Simulation summary

Task: estimate the DFT (r2SCAN) result for NaOsF8 (P4/nmm).
Answer: absolute local spin moment on Os including SOC 0.46 μB

Q: What does DFT (r2SCAN) give for GdEr4Al15 (R-3m)?
A: The Al 3p electron count per atom (filled states) is 2.0 and the occupied Al 3p band center relative to the Fermi level is -3.30 eV.

Task: estimate the DFT (r2SCAN) result for Ti4Sn2CO (P-3m1).
Answer: ΔE_f -1.1 eV per atom

Q: What does DFT (r2SCAN) give for monoclinic W₂Cr₃B₄ (#14)?
A: The maximum sphere-projected spin moment is 0.70 μB and the energy difference E_non-AM − E_AM between the most stable non-altermagnetic and altermagnetic orders is -1.8 meV per magnetic atom.

Task: estimate the r2SCAN+U result for monoclinic Na₂WF₇ (#15).
Answer: electron effective mass m_e* along the b direction 22 m₀

Q: What does DFT (r2SCAN) give for monoclinic FePd₆Au₂ (#12)?
A: The ΔE_f is -0.1 eV per atom.

Q: What does DFT (r2SCAN) give for orthorhombic CeAcVN₄ (#63)?
A: The electronic density of states at the Fermi level N(E_F) is 0.066 per eV per atom.

Q: What does DFT (r2SCAN) give for hexagonal TiRuC (#189)?
A: The unscreened intraband plasma energy is 3.75 eV, the minimum unscreened plasma energy over polarizations is 2.28 eV, the lowest plasmon frequency is 11.59 eV, the solar absorptance α_s (opaque) is 46 %, the fraction of daylight transmitted by a 10-nm-thick film is 14 % and the spectral width of the indefinite-permittivity range is 0.27 eV.

Q: What does DFT (r2SCAN) give for orthorhombic YbSb₂S₄ (#62)?
A: The V/N is 24 Å³ per atom.

Task: estimate the DFT (r2SCAN) result for tetragonal LaZnIn₃ (#107).
Answer: average partial charge on lanthanum by Bader partitioning 1.44 e, average partial charge on zinc by Bader partitioning -0.35 e and average partial charge on indium by Bader partitioning -0.36 e

Task: estimate the DFT (r2SCAN) result for HfZr3O8 (I-42m).
Answer: K_0 190 GPa

Q: What does DFT (r2SCAN) give for hexagonal IrB₃ (#194)?
A: The K_0 is 299 GPa.

Task: estimate the r2SCAN+rVV10 result for Y6IrSb2 (P-62m).
Answer: elastic stiffness C11 110 GPa, elastic stiffness C12 60.9 GPa, elastic stiffness C13 48.9 GPa, elastic stiffness C33 110 GPa and elastic stiffness C44 49.8 GPa

Q: What does DFT (r2SCAN) give for AgSO3F (P21)?
A: The K_0 is 32 GPa.

Task: estimate the DFT (r2SCAN) result for monoclinic Sc₃IrC₄ (#12) (remark: metallic, and in good metals electrons carry most of the heat).
Answer: B/G 1.53, v_l 7.51 km s⁻¹, transverse elastic wave velocity v_t 4.44 km s⁻¹, average sound speed v_avg 4.92 km s⁻¹, Debye temperature 646 K and theoretical minimum κ_L 1.8 W/m-K

Q: What does r2SCAN+U+rVV10 give for CoPa6Cl15 (Im-3m)?
A: The shortest Co–Pa bond length is 2.68 Å and the shortest Pa–Cl bond length is 2.75 Å.

Task: estimate the r2SCAN+rVV10 result for monoclinic Tl₃Bi₂NpTe₆ (#12).
Answer: centre of gravity of the occupied Te 5p states with respect to the top of the valence band -2.32 eV

Task: estimate the DFT (r2SCAN) result for rhombohedral La₃Ag₂Zn₇ (#166).
Answer: interband ε_2 at 0.5 eV 125, interband ε_2 at 0.75 eV 84, interband ε_2 at 1 eV 55, interband ε_2 at 1.25 eV 36, interband ε_2 at 1.5 eV 22 and interband ε_2 at 2 eV 19

Q: What does r2SCAN+rVV10 give for KPdPuSe3 (Cmcm)?
A: The V/N is 26 Å³ per atom.

Task: estimate the hybrid DFT (HSE06) result for monoclinic RbNaSO₄ (#11).
Answer: calculated E_gap 7.0 eV

Q: What does DFT (r2SCAN) give for Sr2Au4Ge3Bi (P-4m2)?
A: The reflection dip wavelength λ_dip is 580 nm and the reflectance at the dip is 44 %.

Q: What does DFT (r2SCAN) give for the 119Sn Mössbauer parameters of orthorhombic ScIr₂Sn₂ (#59)?
A: The average isomer shift relative to CaSnO₃ or SnO₂ is 1.53 mm/s.

Task: estimate the DFT (r2SCAN) result for CuMnRhSe4 (Imma).
Answer: principal EFG component V_zz at the Cu site -0.16 ×10²¹ V/m², electric field gradient asymmetry η at the copper nucleus 0.88, unsigned quadrupole coupling constant (QCC) of Cu 0.832 MHz, position of the highest-frequency peak in the copper NQR spectrum 0.466 MHz, principal EFG component V_zz at the Mn site 0.64 ×10²¹ V/m² and electric field gradient asymmetry η at the manganese nucleus 0.35

Q: What does r2SCAN+rVV10 give for trigonal KSrPuBr₆ (#163)?
A: The calculated direct band gap is 1.11 eV and the calculated E_g (with SOC) is 0.95 eV.